Calculated properties

amorphous ternary oxide containing indium and zinc in a mole ratio of 1 to 1, O atom (bonded to 1 In and 3 Zn; 3.53 Å from the defect) at an O vacancy (charge +2; the missing O was bonded to 2 In and 2 Zn; nearest metals Zn at 2.1 Å, Zn at 2.2 Å, In at 2.3 Å, In at 2.8 Å and In at 3.3 Å) / r2SCAN (remark: not checked against measurements; a learned potential made the glass; without the cell's charged background, about 0.2 eV higher per unit of positive charge; with the core hole its sign may differ) / O 1s binding energy shift in the initial-state approximation, relative to the O mean in the pristine film: 0.03 eV / defect-induced initial-state shift in the O 1s binding energy of the same atom: 0.22 eV
AlSb (space group F-43m) doped with 5.4×10²⁰ cm⁻³ Ge occupying 3.12% of the Sb sublattice, periodic dopants (q = 0), undoped r2SCAN+rVV10 cell / r2SCAN (remark: not checked against measurements) / mean lattice strain Δa/a on cell relaxation: -0.220 % / solute lattice expansion coefficient (linear strain per solute number density): -4.11 Å³ / computed lattice-strain component of ΔEg upon doping: -0.009 eV
all-amorphous Al₂O₃-on-InGaZnO₄ stack, O atom (bonded to 1 N at 1.31 Å and 1 Al at 1.80 Å with an angle of 125°; bonded to the added N; 2.8 Å into the amorphous Al2O3 from the interface) at an O vacancy with added N (charge +4; spin moment 1 μB; 1.5 Å into the amorphous Al2O3 from the interface) in a stack / HSE06 ΔSCF (remark: atoms' shifts narrowly missed their lab check; one small model of the interface; the mean of any spin-split line; includes a wider rearrangement of the stack; an unsure alignment; atoms move off their sites) / O 1s chemical shift from the average binding energy in the bulk-like region of the amorphous Al₂O₃ in the absence of the defect: 2.22 eV
reaction Mo(CH2CHCH2)Cp(CO)2* → Mo(CH2CHCH2)Cp(CO)* + CO* on Mo(110) precovered with 4.6 O per nm², simulation cell of 1.75 nm² in the surface plane / optB88-vdW//rev-vdW-DF2 (remark: the same calculation in rev-vdW-DF2 missed its lab check on clean surfaces' barriers; any barrier to entering the layer is left out) / transition-state energy referenced to the vapour-phase reactant: -4.07 eV
gaseous MgCp(iPr), name: (cyclopentadienyl)(isopropyl)magnesium / PBE0-D3(BJ)//ωB97X-D3(BJ) (remark: not checked against measurements; the ion is at best metastable) / adiabatic electron affinity (AEA): 0.05 eV / vertical detachment energy of the anion: 0.50 eV
bare (100) surface of TiC, ordered monolayer of the phosphonic acid C8H19O3P (R-PO(OH)2 → RPO3H* + ½ H2, R = octyl), packing density 4.29 molecules/nm², 2 per supercell / r²SCAN+rVV10 on rev-vdW-DF2 geometries (remark: not checked against measurements) / monolayer formation energy per molecule from the uncoated substrate and the vapor (negative values favorable): -2.49 eV / substrate workfunction (WF) before SAM deposition: 4.55 eV
all-amorphous HfO₂-on-InGa₃Zn₂O₈ stack, In atom (bonded to 3 O at 2.08 to 2.16 Å and 1 N at 2.16 Å; bonded to the added N; 6.0 Å into the amorphous InGa3Zn2O8 from the other interface) at an O vacancy with added N (charge -1; 6.2 Å into the amorphous InGa3Zn2O8 from the interface) in a stack / r²SCAN ΔSCF on HSE06 geometries (remark: atoms' shifts narrowly missed their lab check; one small model of the interface; includes a wider rearrangement of the stack) / In 3d chemical shift from the average binding energy in the bulk-like region of the amorphous InGa₃Zn₂O₈ in the absence of the defect: -0.07 eV
single W adatom on bare WC(0001), ending in W / transition-state theory on RPBE with r²SCAN+rVV10's prefactor (remark: the same calculation in r2SCAN+rVV10 missed its lab check on barriers) / hop frequency per pathway in the easiest direction at 25 °C: 3700 s⁻¹ / hop frequency per pathway in the easiest direction at 100 °C: 210000 s⁻¹ / hop frequency per pathway in the easiest direction at 250 °C: 2.1e+07 s⁻¹ / hop frequency per pathway in the easiest direction at 400 °C: 2.7e+08 s⁻¹
clean Al(111), ordered monolayer of the amine C10H6F17N (R-NH2 → RNH2*, R = 1H,1H,2H,2H-perfluorodecyl), packing density 3.63 molecules/nm², 1 per supercell / rev-vdW-DF2 (remark: this kind of calculation missed its lab check) / monolayer thickness (top atom of the uncoated surface to top atom of the molecules, excluding H): 14.4 Å
substitutional chlorine impurity (Cl_O) in an amorphous oxide of In and Ga in the atomic ratio 1:5 / HSE06 (relaxed in HSE06) (remark: a learned potential made the glass; not checked against measurements) / standard deviation across sites of the reaction energy ΔE for V_O (q = 0) + ½Cl₂ → filled vacancy (q = +1) at EF = E_CBM: 0.45 eV
bare (10-10) surface of GaN, ordered monolayer of the sulfonic acid C4H10O3S (R-SO3H → RSO3* + H*, R = butyl, H* on a surface anion), packing density 4.06 molecules/nm², 2 per supercell / r²SCAN+rVV10 on rev-vdW-DF2 geometries (remark: this kind of calculation missed its lab check; such changes were mostly too negative) / change in work function after coating, taken as the vacuum-level step with band bending neglected: -0.51 eV
bare Si(111), with adatoms and rest atoms (2×2), C atom (bonded to 2 H, O and C) of intact adsorbed EtOH, coverage 0.65 per nm² / r²SCAN+rVV10 (remark: the real surface's full reconstruction is left out) / d(C–H): 1.09 Å / d(C–O): 1.48 Å / r(C-C): 1.50 Å / height h above the top non-H atom of the adsorbate-free slab: 2.6 Å
β-phase Si₃N₄(0001) with surface group densities of 6.0 nm⁻² (NH₂) and 6.0 nm⁻² (NH), reaction N-H* + HfBr4 → N-HfBr3* + HBr (first ligand exchange), 1.50 nm² slab cell / ωB97M-V//r²SCAN+rVV10 (remark: r2SCAN+rVV10 missed its lab check on barriers; a lower path may exist; the path ends above the lowest product, and the step's own rise may be far lower) / Ea,overall incl. desorption (largest energy increase from any state to a later one): 1.03 eV
zinc-blende InP (space group F-43m), In on P's site, charge +2, spin 1, about C3v symmetry, nucleus: P with 4 In at 2.54 to 2.59 Å, 3.99 Å from the atom with the most spin, mean of 3 alike / HSE06 (remark: the ground state is unsure) / integrated spin magnetization in the atom's Voronoi volume: 0.045 electrons / s-projected spin magnetization within the atom's PAW sphere: 0.002 electrons / Np↑ − Np↓ in the atom's PAW sphere: 0.023 electrons / d-projected spin magnetization within the atom's PAW sphere: 0.001 electrons
fluorinated wurtzite ZnO(10-10) with 11.9 F/nm², ligand transfer F* + ZrCl4 → Cl* + ZrFCl3, which hands Cl to a top Zn atom (originally bonded to 4 F and 1 O), lateral cell area of 1.34 nm² / HSE06-D3(BJ)//r²SCAN+rVV10 (remark: not checked against measurements; the surface is metastable, as it has a lower form) / E(most strongly bound state found) − E(separated reactants): -2.79 eV / ΔE from the most strongly bound state found to the isolated products: 1.97 eV
cell of 16 MgO formula units in the NaCl structure with 1 Cd substituting for Mg, stress-free, space group Im-3m, pseudocubic axes a ≤ b ≤ c / LDA (remark: the same calculation in PBEsol on the r2SCAN+rVV10 structure missed its lab check) / a-axis high-frequency permittivity ε∞: 3.26 / ε∞ (E ∥ b): 3.26 / cc component of the high-frequency dielectric tensor ε∞: 3.26
thermal ALD of RuAl on Al-terminated RuAl(100) from Ru(chd)(CO)3, then Al(CH3CH(CH2)CH3)3, doses: 10 Pa for 2 s then 100 Pa for 10 s, with 5 s purges, chd: 1,3-cyclohexadiene / a mean-field microkinetic model on optB88-vdW//rev-vdW-DF2 (worse than guessing on published processes) (remark: this model missed its lab check; growth from the precursor alone may be false; the model has no sink for the precursor's carbon, so any that stays limits growth; the cycles deposit an excess of the co-reactant's metal, with solid Al2O3 favoured; the co-reactant alone keeps depositing its own metal; not yet steady) / net Al gain per ALD cycle at a substrate temperature of 200 °C: 69 atoms/nm² / net Ru gain per ALD cycle at a substrate temperature of 200 °C: 0.00 atoms/nm²
P-4m2 phase of Si₃Ge in which thallium substitutes for 12.5% of the germanium atoms (1.5×10²¹ dopants per cm³), long-range-ordered alloy, regularly spaced neutral dopants, constrained to the pristine r2SCAN cell, no SO coupling / r2SCAN (remark: the same calculation in HSE06 missed its lab check) / computed change in Eg with doping (host-like valence edge to host-like conduction edge): -0.280 eV
H interstitial near the interfaces of ZrO₂ on SiO₂ on Si(001), 1.0 Å into amorphous ZrO₂ from interface 3 (the second SiO₂/ZrO₂ interface), bonded to 1 O at charge +1 and to 2 Zr at charge -1 / HSE06 (remark: one site in one model; shallow levels aren't counted; its depth differs with its charge) / energetically favored charge state with EF at the VBM of silicon: 1 e / stable charge state at the Si CBM: -1 e
near-interfacial O_i defect in an a-Al₂O₃/a-In₃GaZn₂O₈ stack, 1.4 Å from interface 2 inside amorphous Al₂O₃, coordinated by 1 Al + 2 O in the +2 charge state and by 3 Al + 1 In in the -2 state / r2SCAN (remark: one site in one model; shallow levels aren't counted; includes a wider rearrangement of the stack) / lowest-formation-energy charge state with the Fermi level at the valence band edge of amorphous In₃GaZn₂O₈: 0.00 e / charge state of lowest formation energy at the conduction band minimum of amorphous In₃GaZn₂O₈: -2 e
AlSc (space group Pm-3m), substitutional manganese impurity at the scandium site (MnSc), chemical potentials bounded by the elemental phases or spontaneous vacancy formation, competing compounds not considered / optB86b-vdW on r²SCAN geometries (remark: not checked against measurements) / solution energy of Mn under Sc-rich conditions, relative to bulk Mn: 1.14 eV / solution energy of Mn under Al-rich conditions, relative to bulk Mn: 0.19 eV
amorphous ternary oxide containing gallium and zinc in a mole ratio of 1 to 1, O atom (bonded to 1 Ga and 2 Zn; 3.27 Å from the defect) at interstitial H (charge -1; as a hydroxyl; nearest metals Ga at 2.4 Å, Zn at 2.5 Å, Zn at 2.5 Å, Ga at 2.8 Å and Ga at 3.0 Å) / LAK on r²SCAN geometries (remark: such values missed their lab check; a learned potential made the glass; metals trap two of the electrons; the sign means little, as η is near 1) / nuclear quadrupole coupling constant C_Q of ¹⁷O: -3.92 MHz
Ti substituting for Al at the coincidence interface of Al3Sc(111) with Ru(0001), one solute atom per 0.87 nm², matched at 3:13 surface cells, rotated by 16.1°, Ru strained by 2.7% and 2.7% / PBEsol (remark: not checked against measurements; an idealized interface, with no sites tried inside the Ru) / min E_seg vs. substitutional solute in bulk Al₃Sc (E_seg < 0: segregation favored): -0.58 eV
aqueous conversion of [Ce(C4H4O6)(OH)(H2O)5] (distorted pentagonal bipyramidal, doublet, ligand bound by 1 carboxyl O, protonated at alcohol O ×2) to [Ce(C4H4O6)(OH)(H2O)4] (dodecahedral, doublet, ligand bound by 1 alcohol OH and 2 carboxyl O, protonated at alcohol O and coordinated alcohol O), balanced by liquid water; ligand, in any protonation state: L-tartrate / LC-ωPBE-D3(BJ)/SMD//B3LYP-D4 with no outer waters (remark: not checked against measurements) / standard Gibbs energy change at 25 °C: -1.1 kJ mol⁻¹
low-cristobalite SiO₂(101) carrying 4.9 single (Q³) SiOH groups per 100 Å², reaction Al-O-H* + SiH(NMe2)3 → Al-O-SiH(NMe2)2* + HNMe2 (next cycle's ligand exchange; following O-H* + AlMe3 → O-AlMe2* + CH4 and then O-AlMe2* + H2O → O-AlMe(OH)* + CH4 and then O-AlMe(OH)* + H2O → O-Al(OH)2* + CH4; the grafted Al is bonded to one O and one OH of the surface), periodic cell with a 1.63 nm² cross section / HSE06-D3(BJ)//r²SCAN+rVV10 (remark: the saddle covers only part of the step; the starting surface has a lower form) / computed E_LUMO − E_HOMO of the thin slab in the TS configuration (surface states counted): 4.30 eV
inward diffusion of F at the Mo/Si-terminated tetragonal MoSi2(110) surface, the most weakly bound atom of an adsorbed layer of 9.3 F atoms/nm² (5 per cell), with the others left on the surface, from its most stable site on the surface to that 2.15 to 4.3 Å deep / rev-vdW-DF2 (remark: not checked against measurements; metastable, as a structure with a displaced host atom lies lower; a lower route may have been missed; the saddle leads to a state with another adatom moved; not the effective barrier, as the route passes a lower minimum that would trap the atom) / energy of the saddle point relative to the starting site, without zero-point energy: 4.57 eV
the reaction Ir(C2H4)2(acac)* + O* → Ir(CH3C(O)CHC(CH2)O)(C2H4)2* + OH* on Ir(100), acac: acetylacetonate / harmonic transition-state theory on r²SCAN+rVV10//rev-vdW-DF2 (remark: the same calculation in rev-vdW-DF2 missed its lab check on barriers; a bond is so stretched that an adsorbate may be little more than its pieces) / log10 of the reverse rate constant in s⁻¹ at 300 °C, per site at unit coverages: -2.7
copper dialuminide (space group I4/mcm), randomly distributed substitutional In on Al sites, 9% of Al sites, equivalent to 6.2 per 100 total lattice sites / PBEsol / typical dNN(In–In): 3.81 Å / typical shortest In–Cu distance for each In atom: 2.65 Å / typical shortest In–Al distance for each In atom: 2.82 Å / typical dNN(Cu–Cu): 2.42 Å / typical shortest Cu–Al distance for each Cu atom: 2.54 Å / typical dNN(Al–Al): 2.72 Å
c-diindium trioxide, substitutional gold impurity at the indium site (AuIn), In site surrounded by 6 O atoms averaging 2.19 Å away, m_tot(q = +1) = 1 μB, m_tot(q = 0) = 0 μB, q = +1 not in its ground-state configuration / HSE06 (remark: one charge is never the lowest (negative U); such values missed their lab check) / ΔE_rel at q = +1, initial geometry q = 0: 0.86 eV / electron–phonon coupling strength (Huang–Rhys factor) in charge state +1, from the geometry of charge state 0: 25 / effective mode energy in charge state +1, one-dimensional +1/0 configuration coordinate: 29 meV / ΔE_rel at q = 0, initial geometry q = +1: 1.05 eV / electron–phonon coupling strength (Huang–Rhys factor) in charge state 0, from the geometry of charge state +1: 33 / effective mode energy in charge state 0, one-dimensional +1/0 configuration coordinate: 28 meV
columbium carbide (space group Fm-3m), vacancy-mediated germanium diffusion, substituting for Nb, as a complex with a vacant Nb site / optB86b-vdW on r²SCAN geometries (remark: not checked against measurements; activation energies built on it missed their lab check) / migration barrier in all three dimensions: 4.27 eV / maximum saddle-point energy of the dopant-moving jumps, with the lowest dopant–vacancy pair as zero: 1.30 eV
H_i in a-In-Sn-Zn-O (In:Sn:Zn = 3:1:2) / r2SCAN (remark: a learned potential made the glass; not checked against measurements; leaves out levels buried in the valence band; some of its traps are shallow in r2SCAN, and may ionise in a larger cell) / standard deviation of the filled Kohn-Sham defect-level position over sites, q = -1, as OH beside two trapped electrons: 0.23 eV
hydroxylated α-Al₂O₃(0001) surface with 5.1 terminal and 5.1 bridging OH groups per nm², N atom (in C6H8N, which has no bond to the surface; bonded to 3 H and C; donating 3 H bonds to O) of reacted aniline (turned into C6H8N (with H from the slab, with no bond to the surface)), adsorbate coverage of 0.73 per nm² / r²SCAN on r²SCAN+rVV10 geometries (remark: other products may be lower) / Bader effective charge of nitrogen in the ground state: -1.31 e / Q_Bader of N (final state, incl. core-hole charge): -1.31 e / number of electrons gained by the adsorbate on core-hole formation from Bader analysis, which overestimates the charge transfer: 0.17